Simulation summary

crystal; system; theory; remark; result
aluminum in place of an tungsten atom in amorphous W36Si14N50; mean over sites; r²SCAN; "not checked against measurements; a learned potential made the glass; the glass settled further at some sites"; substitution energy relative to bulk Al and bulk W -1.31 eV
C-substituted Ti5Si3(0001) (one Si replaced in the terminating Si/Ti plane); -; rev-vdW-DF2; this method missed its lab check on pure metals; "substitution energy of C for Si (C referenced to gas-phase CH4 minus 2 H2, Si to solid Si) 1.60 eV; segregation energy E_seg with respect to the same type of site at a depth of 5.1 Å (negative if this site is favoured) -1.24 eV"
C substituting for one Si atom at a depth of 0.6 Å in Co/Si-terminated CoSi(100); C relaxes off the site; r²SCAN+rVV10 on rescaled rev-vdW-DF2 geometries; "the same calculation in rev-vdW-DF2 missed its lab check on pure metals; the slab may have a lower magnetic state; the clean slab may be magnetic"; substitution energy of C for Si (C referenced to gas-phase CH4 minus 2 H2, Si to solid Si) 4.32 eV
Ag_Ru in Ru(0001) (site depth 4.2 Å); -; RPBE on rescaled rev-vdW-DF2 geometries; the same calculation in rev-vdW-DF2 missed its lab check on pure metals; substitution energy of Ag for Ru relative to bulk Ag and bulk Ru 1.74 eV
Ni in place of one Mo atom 5.0 Å below the Si-terminated tetragonal MoSi2(112) surface; -; r²SCAN+rVV10 on rescaled rev-vdW-DF2 geometries; the same calculation in rev-vdW-DF2 missed its lab check on pure metals; E_sub (Ni replacing Mo, vs. solid Mo and FM solid Ni) 2.15 eV
Si-terminated NbSi2(10-12) with one Nb atom 0.7 Å below the surface replaced by N; N relaxes off the site; rev-vdW-DF2; "this method missed its lab check on pure metals; metastable, as a structure with a displaced host atom lies lower"; "substitutional impurity formation energy (μ_N set by gaseous NH3 minus 3/2 H2, μ_Nb by bulk solid Nb) 3.08 eV; segregation energy E_seg with respect to the same type of site at a depth of 4.1 Å (negative if this site is favoured) -1.88 eV"
As in place of one Al atom in the top plane of the Al-terminated γ-TiAl(110) surface; indices of the four-atom cell; rev-vdW-DF2; this method missed its lab check on pure metals; "substitutional impurity formation energy (μ_As set by gaseous AsH3 minus 3/2 H2, μ_Al by bulk solid Al) -1.94 eV; segregation energy E_seg with respect to the same type of site at a depth of 5.5 Å (negative if this site is favoured) -0.81 eV"
single I_Rh defect on a site 2.2 Å under the stepped (211) surface of Rh; -; BEEF-vdW on rescaled rev-vdW-DF2 geometries; "the same calculation in rev-vdW-DF2 missed its lab check on pure metals; metastable, as a structure with a displaced host atom lies over 1 eV lower"; "ΔE for host + HI(g) → host with I replacing one Rh + ½ H2(g) + Rh(s) 1.99 eV; segregation energy E_seg with respect to the same type of site at a depth of 4.5 Å (negative if this site is favoured) -0.37 eV"
Pd(111) with one top-layer Pd atom replaced by W; -; rev-vdW-DF2; this method missed its lab check on pure metals; "substitution energy of W for Pd relative to bulk W and bulk Pd -0.53 eV; segregation energy E_seg with respect to the same type of site at a depth of 4.5 Å (negative if this site is favoured) 0.93 eV"
Ru in place of one Ir atom 2.3 Å below the Al/Ir-terminated IrAl(110) surface; -; RPBE on rescaled rev-vdW-DF2 geometries; the same calculation in rev-vdW-DF2 missed its lab check on pure metals; "substitution energy of Ru for Ir relative to bulk Ru and bulk Ir 0.35 eV; segregation energy E_seg with respect to the same type of site at a depth of 4.4 Å (negative if this site is favoured) 0.19 eV"
substitutional Al at the Ni site 1.7 Å below the Ni/Si-terminated NiSi(111) surface; axes b < a < c; rev-vdW-DF2; "this method missed its lab check on pure metals; metastable, as a structure with a displaced host atom lies lower"; "incorporation energy of Al in place of Ni with respect to crystalline Al and ferromagnetic crystalline Ni 1.48 eV; segregation energy E_seg with respect to the same type of site at a depth of 4.0 Å (negative if this site is favoured) -0.41 eV"
As in place of one Si atom in the top plane of the Si-terminated IrSi(011) surface; axes b < a < c; rev-vdW-DF2; this method missed its lab check on pure metals; substitutional impurity formation energy (μ_As set by gaseous AsH3 minus 3/2 H2, μ_Si by bulk solid Si) -0.79 eV
W substituting for one Ir atom in the outermost plane of stepped Ir(211); -; r²SCAN+rVV10 on rescaled rev-vdW-DF2 geometries; the same calculation in rev-vdW-DF2 missed its lab check on pure metals; "substitution energy of W for Ir relative to bulk W and bulk Ir -0.31 eV; segregation energy E_seg with respect to the same type of site at a depth of 4.6 Å (negative if this site is favoured) 0.77 eV"
zirconium in place of an tantalum atom in amorphous TaN; mean over sites; PBEsol on r²SCAN geometries; "not checked against measurements; a learned potential made the glass"; substitution energy relative to bulk Zr and bulk Ta -0.95 eV
B_Ta in ε-TaN(10-11) (N termination, site depth 0.6 Å); B relaxes off the site; r²SCAN+rVV10 on rescaled rev-vdW-DF2 geometries; the same calculation in rev-vdW-DF2 missed its lab check on pure metals; "substitutional impurity formation energy (μ_B set by gaseous BH3 minus 3/2 H2, μ_Ta by bulk solid Ta) 0.71 eV; segregation energy E_seg with respect to the same type of site at a depth of 3.7 Å (negative if this site is favoured) -3.11 eV"
Cu in place of one Al atom 5.8 Å below the Al-terminated RuAl(100) surface; -; r²SCAN+rVV10 on rescaled rev-vdW-DF2 geometries; the same calculation in rev-vdW-DF2 missed its lab check on pure metals; substitution energy of Cu for Al relative to bulk Cu and bulk Al 2.49 eV